We ran r2SCAN meta-GGA on a free-standing 3.99 nm thick (111) film of CoSi2 in Fm-3m (39 atomic layers, both faces Si-terminated and cut 0.77 Å above the next Co layer, 300 K, current along [10-1], by projection on atomic spheres) and found that its proportion of the total ballistic conductance G$_{bal}$ in atomic plane 7 from the top (a plane of silicon) is 0.8 %, its proportion of the total ballistic conductance G$_{bal}$ in atomic plane 8 from the top (a plane of cobalt) is 5.9 %, its proportion of the total ballistic conductance G$_{bal}$ in atomic plane 9 from the top (a plane of silicon) is 0.7 %, its proportion of the total ballistic conductance G$_{bal}$ in atomic plane 10 from the top (a plane of silicon) is 0.8 %, its proportion of the total ballistic conductance G$_{bal}$ in atomic plane 11 from the top (a plane of cobalt) is 5.6 % and its proportion of the total ballistic conductance G$_{bal}$ in atomic plane 12 from the top (a plane of silicon) is 0.8 %.
We ran ωB97X-D3(BJ) on gaseous InCl(AsH3)⁻ (doublet, anion of: (arsine)chloroindium) and found that its zero-point energy is 0.660 eV, its harmonic frequency of the softest vibrational mode is 72 1/cm and its ω$_{max}$ (harmonic) is 2277 1/cm.